{"compound": "MnPtSe2S2", "space_group": "P2/m", "method": "r2SCAN+rVV10", "remark": "not the ground state", "volume [Å³ per atom]": 20.2}
{"compound": "CsInF3", "space_group": "R-3", "method": "PBEsol", "volume [Å³ per atom]": 20.3}
{"compound": "Cs4Pb3GeSb4", "space_group": "Cm", "method": "r2SCAN", "volume [Å³ per atom]": 42.0}
{"compound": "W3MoN4", "space_group": "Pmn21", "method": "PBEsol", "volume [Å³ per atom]": 10.0}